Relaxed structures from a DFT study of the reaction Ti(CH3CH(CH3)O)4* → Ti(CH3CH(CH3)O)3(CH3C(CH3)O)* + H* on Si-terminated C54-TiSi2(111) precovered with 7.7 Cl per nm²

They can include metastable forms and reference structures, such as a clean host or a free molecule. Learned potentials proposed many of the starting structures, and made any amorphous part.

A slab (Cl14Si64Ti32), relaxed in rev-vdW-DF2 with the first 40 atoms held:
110
Lattice="13.9682 0 0 -5.9337 13.0041 0 0 0 27.5" pbc="T T F"
Si 10.981 0.555 6
Si 1.509 2.181 6
Si 6.006 3.806 6
Si 10.502 5.432 6
Si 1.03 7.057 6
Si 5.526 8.683 6
Si -3.946 10.308 6
Si 0.551 11.934 6
Si 8.08 1.548 6.934
Si -1.392 3.174 6.934
Si 3.104 4.799 6.934
Si 7.601 6.425 6.934
Si -1.871 8.05 6.934
Si 2.625 9.676 6.934
Si 7.122 11.301 6.934
Si -2.35 12.927 6.934
Ti 13.449 0.798 7.256
Ti 3.977 2.423 7.256
Ti 8.473 4.049 7.256
Ti -0.999 5.674 7.256
Ti 3.498 7.3 7.256
Ti 7.994 8.925 7.256
Ti -1.478 10.551 7.256
Ti 3.019 12.176 7.256
Ti 6.051 0.165 8.19
Ti 10.548 1.791 8.19
Ti 1.076 3.416 8.19
Ti 5.572 5.042 8.19
Ti 10.068 6.667 8.19
Ti 0.597 8.293 8.19
Ti 5.093 9.918 8.19
Ti -4.379 11.544 8.19
Si 1.948 1.04 8.512
Si 6.445 2.666 8.512
Si 10.941 4.291 8.512
Si 1.469 5.917 8.512
Si 5.965 7.542 8.512
Si -3.506 9.168 8.512
Si 0.99 10.793 8.512
Si 5.486 12.419 8.512
Si 7.987 5.353 9.442
Si 3.068 8.572 9.442
Si -1.944 11.817 9.441
Si 8.484 0.463 9.47
Si 13.003 2.102 9.451
Si 3.552 3.704 9.451
Si -1.443 6.945 9.461
Si 7.49 10.187 9.46
Si 4.337 1.306 9.69
Si 8.814 2.939 9.716
Si -0.628 4.593 9.729
Si 3.871 6.146 9.698
Si -1.105 9.403 9.726
Si 3.348 11.071 9.728
Si 7.862 12.693 9.692
Si 8.374 7.793 9.798
Si 10.335 5.533 10.422
Si 10.954 0.681 10.539
Si 5.931 3.889 10.52
Si 1.547 2.269 10.562
Si -4.073 10.341 10.562
Si 0.513 12.008 10.633
Si 0.952 7.155 10.682
Si 5.467 8.754 10.661
Ti 11.316 3.184 11.1
Ti 1.836 4.752 11.067
Ti -3.143 7.994 11.133
Ti 1.382 9.652 11.069
Ti 5.785 11.318 11.061
Ti -3.667 12.824 11.097
Ti 6.865 1.504 11.198
Ti 6.39 6.359 11.202
Ti 3.379 7.399 11.786
Ti 3.886 2.49 11.91
Ti 8.456 4.136 11.937
Ti -1.767 10.598 11.851
Si 4.774 0.153 11.999
Ti 13.374 0.776 11.997
Si -0.212 3.244 11.996
Ti -0.945 5.768 12.029
Ti 7.781 8.956 11.975
Si 8.231 11.406 12.005
Ti 2.887 12.232 12.042
Si 3.768 9.828 12.226
Si 9.396 1.817 12.269
Si 4.118 5.066 12.27
Si -0.761 8.311 12.343
Si 10.576 5.427 12.71
Si 6.041 3.766 12.862
Si 8.459 6.596 12.908
Si 1.692 1.707 12.962
Si 11.107 0.376 13.154
Si -4 9.338 13.246
Si 1.436 7.869 13.32
Si 0.269 10.358 13.282
Si 5.265 7.604 13.422
Cl 7.198 0.34 13.495
Cl 0.787 4.743 13.5
Cl -3.225 11.645 13.505
Cl 6.488 9.355 14.094
Cl 8.972 3.014 14.203
Cl 3.451 10.851 14.184
Cl 0.305 0.817 14.463
Cl -2.112 5.627 14.457
Cl 8.39 6.452 15.017
Cl -3.428 8.987 15.216
Cl 11.1 0.394 15.266
Cl 5.091 6.696 15.294
Cl 0.158 10.738 15.32
Cl 1.421 7.652 15.408
